At the BEEF-vdW on rescaled rev-vdW-DF2 geometries level, the TaSi2(10-12) slab with one Sn atom substituted at the Ta site 3.3 Å below its Si-terminated surface (remark: the same calculation in rev-vdW-DF2 missed its lab check on pure metals; metastable, as a structure with a displaced host atom lies lower; reference state: metastable, as a structure with a displaced host atom lies lower) shows a ΔE_seg (this site minus the equivalent site at 4.2 Å depth) of -0.59 eV.

At the r²SCAN with HSE06 band edges + a polaron self-interaction correction level, B_{Hf} in triclinic ordered Hf0.5Zr0.5O2 (P-1) (ordered phase of the alloy) (remark: this method missed its lab check on levels) shows a zero-phonon line for electron capture in charge state 0 of 4.27 eV, a lattice relaxation energy for electron capture by the 0 charge state of 1.27 eV, a mean phonon energy ħω for electron capture at q = 0 of 61 meV, a Huang–Rhys factor (lower bound) for electron capture in the 0 charge state of 20.8, a classical electron capture barrier ΔEb (initial charge 0) of 1.77 eV and a PL FWHM (300 K, electron capture, initial charge 0) of 0.72 eV.

At the DFT (r2SCAN) level, hydrogen interstitial defect in a-Ga-Zn-O, Ga/Zn = 2/1 (EF at CBM, ½H2 as reference state, 168-atom structure no. 2) (remark: a learned potential made the glass; not checked against measurements) shows a lowest defect formation energy over all sites, charge state +1 of -0.75 eV and a minimum E_form over sites (q = -1, non-hydride structures omitted at q = -1) of 0.37 eV.

According to ωB97X-D3(BJ), the gas-phase silylation SiCl4 + Si2H6 → SiH3SiCl3 + SiH3Cl has a S(products) − S(reactants) at 298 K and 1 bar of 18.6 J/(mol K) and a ZPE correction to ΔH_rxn of 1.9 kJ/mol.

According to DFT (r2SCAN), B substituting for Si at the (103)[010] symmetric tilt grain boundary in C11b WSi2 (one solute atom per 1.00 nm²) (remark: not checked against measurements) has an impurity segregation energy at the most favourable site with respect to a substitutional lattice site in bulk WSi2 (negative = exothermic) of -0.32 eV.

At the r²SCAN-D4//ωB97X-D3(BJ) level, the EI fragmentation SiF3(NH3) + e⁻ → [NH3]⁺ + SiF3 + 2e⁻ (gas phase) (remark: not checked against measurements) shows a thermochemical onset at 0 K of 10.44 eV.

At the r²SCAN+rVV10 level, 3-atom Sb cluster on the TiN(111) surface terminated with a monolayer of NH substituting for the next N layer (energetically preferred 3D or upright adsorption geometry) (remark: an idealized termination) shows a r_min(Sb-Sb) within the cluster of 2.73 Å, a shortest bond length to surface H of 2.87 Å, a Σq_Bader over the cluster atoms of -0.35 e, a sum of the Hirshfeld spin moments of the cluster atoms of 1.5 μ_B and a metal–support adhesion energy of the whole cluster, with the free cluster held in its adsorbed shape (positive if bound) of 0.83 eV.

At the transition-state theory on HSE06-D3(BJ)//r²SCAN+rVV10 level, tetrakis(dimethylamido)titanium adsorbed on a full inhibitor layer of acetylacetone (enol) (bound by Hacac + NH2* → C5H7O2* + NH3; 3.4 per nm²) on amorphous Si3N4 with 4.3 NH2 and 4.3 NH per nm² (1.16 nm² cell) (remark: not checked against measurements; one patch of a glass that a learned potential made; the slab has a lower form; with estimated vibrations) shows an Arrhenius activation energy of molecular desorption at 250 °C of 0.64 eV, a log10 of the molecular desorption rate constant in s⁻¹ at 150 °C of 11.2 and a log10 of the molecular desorption rate constant in s⁻¹ at 250 °C of 12.7.

At the HSE06 + Boltzmann transport with a constant mean free path level, WCoP (Pnma) (r2SCAN structure, axes b < a < c) (remark: the same calculation in r2SCAN missed its lab check; the mean Hall coefficient's sign depends on the scattering that is assumed; so anisotropic that a polycrystal's value can lie far from the mean) shows a weak-field ordinary Hall coefficient at 295 K with the magnetic field along the a axis of 2.00 ×10⁻¹⁰ m³/C, an ordinary low-field Hall coefficient RH for B ∥ b at 295 K (negative for electrons) of -11.9 ×10⁻¹⁰ m³/C, a low-field ordinary Hall coefficient RH at 295 K for B ∥ c of -2.23 ×10⁻¹⁰ m³/C and an orientationally averaged weak-field ordinary Hall coefficient at 295 K of -4.03 ×10⁻¹⁰ m³/C.

According to HSE06-D3(BJ)//r²SCAN+rVV10, the reaction Hf* + 4 Cl* + 4 HBr(g) → Hf vacancy + HfBr4(g) + 4 HCl(g) at a top Hf atom (originally bonded to 4 O and 3 Cl) on chlorinated monoclinic HfO2(-111) surface at a Cl coverage of 9.2 nm⁻² (A = 1.31 nm² per surface cell) (remark: r2SCAN+rVV10 missed its lab check on which materials etch; includes the strain of a crowded layer; may include a rearrangement of the surface) has an overall ΔE per removed atom of 1.79 eV.

At the r²SCAN+rVV10 level, MgCp2 adsorbed on bare Mo(110) (adsorbed as the whole molecule, 0.89 per square nanometre) (remark: partly dissociated, with a bond stretched by over 18%) shows a length of the shortest adsorbate-to-surface Mg-Mo bond of 2.80 Å, a length of the shortest adsorbate-to-surface C-Mo bond of 2.31 Å, a length of the shortest adsorbate-to-surface H-Mo bond of 2.02 Å, a largest change in d(Mg–C) from the free to the adsorbed molecule of 1.334 Å, a largest change in C-C bond length on adsorption of 0.064 Å and a largest change in d(C–H) from the free to the adsorbed molecule of 0.060 Å.

According to PBEsol on HSE06 geometries, a Si dangling bond (backed by three Si) (charge -1; 0.4 Å into the Si from the Si/SiO2 interface at the channel's lower face; nearest its centre are Si at 0.0 Å, Si at 2.3 Å and Si at 2.4 Å) in a stack of Si(001)/SiO2/HfO2 structure with lanthanum incorporated in the gate dielectric (remark: atoms' shifts narrowly missed their lab check; one small model of the interface) has an initial-state ΔBE(Si 2p) due to the defect (avg. of 2 atoms, lower ΔBE of 2 site types 3.8 Å from defect center) of -0.31 eV, a defect-induced Si 2p core-level binding energy shift (initial-state approximation, single atom at 3.8 Å from the defect centre, higher-valued of 2 groups there) of -0.16 eV and a defect-induced initial-state O 1s CLS of a single atom at 3.9 Å from the centre of the defect of -0.19 eV.

At the r²SCAN on r²SCAN+rVV10 geometries level, a Br atom (bonded to 3 Ru of the surface) of adsorbed atomic Br on bare Ru(0001) (coverage 0.99 per nm²) shows a ground-state Bader charge of Br of -0.35 e, a Br Bader charge (core-hole state, incl. hole charge) of 0.04 e and a change in adsorbate Bader electron population from the ground state to the core-hole state (overestimates electron transfer) of 0.61.

At the DD-PBE0 level, oxygen vacancy in amorphous In–Ga–Zn–O (In:Ga:Zn = 5:1:6) (EF at CBM, ½O2 as reference state, 162-atom structure no. 6) (remark: a learned potential made the glass; not checked against measurements) shows an E_f + Em (lowest formation energy, long-range migration barrier), q = +2 of 3.67 eV.

At the DFT (r2SCAN) level, a Ga atom (bonded to 4 O; 2.59 Å from the defect) at interstitial H (charge -1; as a hydroxyl; nearest metals Zn at 2.4 Å, Zn at 2.4 Å, Zn at 2.5 Å, Zn at 2.5 Å and Ga at 2.6 Å) in amorphous InGaZnO4 with a low mass density of 4.75 g cm⁻³ (remark: such values missed their lab check; a learned potential made the glass; it may ionize in a larger cell; metals trap two of the electrons, and in HSE06 such forms are almost never as stable as charge +1; the sign means little, as η is near 1) shows a gallium-71 quadrupolar coupling C_Q of -10.0 MHz and a quadrupolar asymmetry parameter ηQ of 0.94.

According to B3LYP-D4/C-PCM, Si–F bond cleavage in SiH3-F by OH⁻ in aqueous solution (extra explicit waters: 3, etchant: 1 M, mechanism: associative) (remark: this method missed its lab check; rough, as its top isn't a saddle) has a free energy difference at 25 °C between the two points that fix the ωB97M-V barrier (upper minus lower) of 32.4 kJ/mol.

According to r²SCAN+rVV10, the band of the symmetric Si-C stretch of CH3 bonded to Si (mixed with the skeletal bend at Al bonded to four N; one mode per cell) at the reacting site after the step SiMe3(NMe2) → SiMe3* + NMe2* on bare AlN(10-10) (A_cell = 0.9 nm²) (remark: the product may have lower forms) has a bond length averaged over the stretching bonds of 1.867 Å, a Cartesian spring constant between the bonded atoms along the internuclear axis of 14.6 eV/Å² and a proportion of the band due to the named motion of 42 %.

According to DFT (r2SCAN), Ni diffusing by the vacancy mechanism in hexagonal Re (P6_3/mmc) (Re-site substitutional–vacancy pair, vacancy also on the Re site) (remark: this method missed its lab check on differences between solutes) has an Ea for diffusion, equilibrium cv of 5.09 eV and an activation energy of diffusion at a fixed vacancy concentration of 1.84 eV.

According to r²SCAN+rVV10, the ligand transfer Cl* + H(Me2amd) → Me2amd* + HCl (Me2amd = N,N'-dimethylacetamidinate), which hands Me2amd to a top Cu atom (originally bonded to 4 Cl) on CuCl2(001) (A = 1.67 nm² per surface cell) (remark: this method missed its lab check on barriers; a higher saddle may lie on the way; a lower magnetic state may exist; a lower path may exist; a surface atom is also pulled from its site; its electronic state is in doubt; the saddle may be that of another motion) has a barrier height measured from the adsorbed state of 2.13 eV, an ETS − E_separated reactants of 1.46 eV and a transition-state energy relative to the adsorbed products of 0.04 eV.

At the r²SCAN+rVV10 level, SiH3(NMe2) adsorbed on bare NiAl(110) (adsorbed as the whole molecule, 1.08 per square nanometre) (remark: this method missed its lab check) shows an electronic adsorption energy ΔE_ads, exothermic negative of -1.97 eV.

According to ωB97M-V/SMD//B3LYP-D4 with 12 explicit outer waters, aqueous [Ti(C3H6NO2)(OH)3(H2O)] (octahedral, singlet, ligand bound by 1 amine N and 1 carboxyl O; ligand, in any protonation state: β-alaninate) has a total charge on the outer waters from IAO population analysis of -0.03 e.

At the r²SCAN + dilute-defect thermodynamics level, Si_{Mo} in tetragonal Mo5Si3 (I4/mcm) (molybdenum site at Wyckoff position 4b) (remark: not checked against measurements) shows an effective energy of formation of the defect at low temperature, stoichiometric crystal of 1.68 eV.

According to r²SCAN+rVV10, an MFM capacitor at 0 V (ferroelectric: Pca21 Hf0.5Zr0.5O2 (111), both electrodes: Rh (111)) (6 cation planes thick, ordered alloy, fcc Rh strained to fit the film, abrupt single-domain model, polarization counted from cubic fluorite, polarized from bottom to top, with one O vacancy just under cation plane 2 from the bottom (by its place in the cubic fluorite), on a site that is fourfold in the bulk, one per 45 Å², neutral cell, planes counted from the interface that the polarization points away from) (remark: not checked against measurements; the defect is spread over several sites) has an average cation Bader charge in cation layer 1 of 2.53 e, an average cation Bader charge in cation layer 2 of 2.66 e, an average cation Bader charge in cation layer 3 of 2.67 e, an average cation Bader charge in cation layer 4 of 2.67 e, an average cation Bader charge in cation layer 5 of 2.67 e and an average cation Bader charge in cation layer 6 of 2.53 e.

According to transition-state theory on optB88-vdW//r²SCAN+rVV10, the reaction [C4H11O3P]* + Ru(tmm)(CO)3 → [C4H11O3P]Ru(tmm)(CO)2* + CO (Ru(tmm)(CO)3 = tricarbonyl(trimethylenemethane)ruthenium) at a full inhibitor layer of butylphosphonic acid (bound by BuPO3H2 + OH* → PC4H10O3* + H2O; 4.5 per nm²), less one molecule per cell, on hydroxylated monoclinic ZrO2(-111), with 4.5 bridging OH per nm² (1.33 nm² cell, gas at 10 Pa) (remark: not checked against measurements; from a constrained structure, not a true saddle; the reference layer relaxed to a lower form; with estimated vibrations) has a kB T² d ln k/dT for the reaction from the adsorbed state at 250 °C of 2.29 eV, a log10(k/s⁻¹) from the adsorbed state at 250 °C of -8.8, a base-10 logarithm of the reverse rate coefficient in s⁻¹ at 250 °C of 6.8 and a log10 of the reaction probability per surface collision at 250 °C of -20.0.

At the DFT (PBEsol) level, Hf0.5Zr0.5O2:Ge (polar orthorhombic, Pca2_1) with Ge on 3.12% of cation sites and 3.12% of O sites vacant, the vacancies uncompensated (fully relaxed, single Zr16Hf15GeO62 SQS) (remark: not checked against measurements) shows a K_VRH of 195 GPa and a modulus of rigidity (Hill average) of 98 GPa.

At the r²SCAN molecular dynamics level, the recoil ejection of SiF from the surface of Si(100)-(2×1), with one H on each dimer atom, then modified (H replaced by F: 3.4 per nm²) (kick along the outward normal to the group SiF as a whole, which has 3 Si-Si bonds to the surface and whose Si lies 1.51 Å below the highest atom, 1.18 nm² cell at 0 K, one trajectory after a recoil of 8.689 eV) shows a restoring force on the SiF group at t = 101.8 fs of 0.87 eV/Å, a restoring force on the SiF group at t = 128.8 fs of 0.49 eV/Å and a restoring force on the SiF group at t = 160.3 fs of 0.24 eV/Å.

At the DFT (r2SCAN) level, a Ga atom (bonded to 4 O; 2.84 Å from the defect) at interstitial H (charge +1; as a hydroxyl; nearest metals Zn at 2.3 Å, In at 2.6 Å, In at 2.8 Å, Ga at 2.8 Å and Zn at 3.3 Å) in non-crystalline In–Ga–Zn oxide with [In]:[Ga]:[Zn] = 1:1:2 (remark: not checked against measurements; a learned potential made the glass; without the cell's charged background, about 0.2 eV higher per unit of positive charge; with the core hole its sign may differ) shows a Ga 1s binding energy shift without final-state effects, relative to the Ga average in the defect-free film of -0.01 eV and an initial-state Ga 1s core-level shift (CLS) from the same atom's binding energy in the pristine structure of 0.11 eV.

According to HSE06 on r²SCAN geometries, an In atom (bonded to 6 O at 2.09 to 2.41 Å) in non-crystalline In–Ga–Zn oxide with [In]:[Ga]:[Zn] = 2:1:1 (non-defective cell, melt-quench realization 3) (remark: such values missed their lab check, which had only other elements; a learned potential made the glass; the sign means little, as η is near 1) has a ¹¹⁵In NQCC (C_Q) of -197 MHz.

At the RPBE//r²SCAN+rVV10 level, the reaction SiMe2(nOct)(NMe2) → SiMe2(nOct)* + NMe2* (SiMe2(nOct)(NMe2) = (dimethylamino)dimethyl(octyl)silane) on bare Cu(111) (1.48 nm² cell) (remark: r2SCAN+rVV10 missed its lab check on barriers; crowded by its periodic images) shows a barrier height measured from the adsorbed state of 2.22 eV and an energy of the transition state with respect to the separated reactants of 3.52 eV.

At the transition-state theory with Eckart tunneling on PBE0-D3(BJ)//ωB97X-D3(BJ) level, the gas-phase reaction HfI4 + cyclo[NHSiH2NHSiH2] → Hf(cyclo[NSiH2NHSiH2])I3 + HI (second reactant: a molecular model of a silazane ring of two Si; surface modeled: silicon nitride) (remark: not checked against measurements; a structure keeps a stray imaginary mode) shows a log₁₀ of the rate coefficient in cm³ molecule⁻¹ s⁻¹ at 100 °C in the high-pressure limit of -19.2, a log₁₀ of the rate coefficient in cm³ molecule⁻¹ s⁻¹ at 200 °C in the high-pressure limit of -18.3, a log₁₀ of the rate coefficient in cm³ molecule⁻¹ s⁻¹ at 300 °C in the high-pressure limit of -17.6 and a log₁₀ of the rate coefficient in cm³ molecule⁻¹ s⁻¹ at 400 °C in the high-pressure limit of -17.1.

According to rev-vdW-DF2, an ordered monolayer of the thiol C8H18S (R-SH → RS* + ½ H2, R = octyl) on clean rhodium (111) surface (2-molecule cell, 4.6 molecules/nm²) has a number of gauche defects in the tails of 0 per cell, a mean molecule–substrate bond count of 2.5 per molecule and a mean bond length between adsorbate S and surface Rh of 2.40 Å.

At the r²SCAN+rVV10//rev-vdW-DF2 level, the reaction Ni(acac)* + H* → Ni* + Hacac* on Ni(111) (Hacac: acetylacetone (enol), acac: acetylacetonate) (remark: this method puts whole depositions too far uphill) shows a surface reaction energy ΔE, each adsorbate in its own cell of 1.01 eV.